DFT results

## C (space group R-3m), freestanding sheet, 2 layers
PW91 results
electron affinity χ: 4.29 eV
observed: C (graphene, P6/mmm): electron affinity 4.57 eV (monolayer graphene, nominal value)

## (11-20)-oriented Sn2GeSeTe2 surface (space group P3m1), 8.5 Å film
revPBE results
electron affinity χ: 3.85 eV

## (0 1 0)-oriented GaAlAs2 surface (space group Pmc21), 20.8 Å film
MS2 results
electron affinity χ: 3.80 eV

## (11-20)-oriented CdHgSSe surface (space group R3m), 4.2 Å film
DFT (PBEsol) results
electron affinity χ: 4.09 eV

## (1 1 0)-oriented rock salt PbSe surface (space group Fm-3m), 4.4 Å film
DFT (PBE) results
electron affinity χ: 3.21 eV
observed: PbSe (Fm-3m): electron affinity 4.2 eV

## NbOI2 (space group C2), freestanding sheet, 3 layers
HSE06@PBE results
electron affinity χ: 3.81 eV

## ZnSiSb2 (space group R3m), (11-20) surface, 4.3 Å film
DFT (PBEsol) results
electron affinity χ: 4.40 eV

## (11-20)-oriented Ga5P3As2 surface (space group R3m), 7.9 Å film
DFT (r2SCAN) results
electron affinity χ: 4.03 eV

## (0 0 1)-oriented KSbS2 surface (space group C2/c), 14.6 Å film
DFT (r2SCAN) results
electron affinity χ: 3.29 eV

## (0 1 0)-oriented Al4P2AsSb surface (space group Cm), 4.1 Å film
DFT (PBEsol) results
electron affinity χ: 3.77 eV

## (1 0 0)-oriented Au4NI surface (space group I-4m2), 3.6 Å film
DFT (PBEsol) results
electron affinity χ: 4.38 eV

## InGaSe2 (space group P3m1), freestanding sheet, 1 layer
hybrid DFT (HSE06) results
remark: doubtful
electron affinity χ: 4.05 eV

## PbI2 (space group P63mc), freestanding sheet, 1 layer
HSE06@PBE results
electron affinity χ: 3.53 eV

## Hg6Si2O7, freestanding sheet
DFT (PBE) results
electron affinity χ: 3.48 eV

## (11-20)-oriented Ga2PAs surface (space group P3m1), 3.9 Å film
DFT (PBEsol) results
electron affinity χ: 3.84 eV

## yellow TlI, freestanding sheet, 2 layers
DFT (LDA) results
electron affinity χ: 2.94 eV
observed: TlI (Cmcm): electron affinity 3 eV (p-type)